Simulation summary

Compound, Theory, Result
H2FSi-OSiF3, "OrbMol (a learned potential, on PBE0 structures)", dissociation energy of the Si–O bond 6.224 eV; energy of reaction with atomic F -0.382 eV
molecule with the structural formula H2FSi-OH, "CCSD(T) (PySCF, jul-cc-pV(D+d)Z)", dissociation energy of the Si–O bond 5.215 eV; energy of reaction with the CF radical -2.289 eV
molecule with the structural formula H2(H3C)Si-OSi(OH)3, CCSD(T) at the basis limit, dissociation energy of the Si–O bond 5.949 eV; energy of reaction with atomic F -0.763 eV
molecule with the structural formula H3Si-OSiF3, ωB97M-V (PySCF), dissociation energy of the Si–O bond 5.861 eV; energy of reaction with atomic F -0.578 eV; energy of reaction with the CF radical -0.924 eV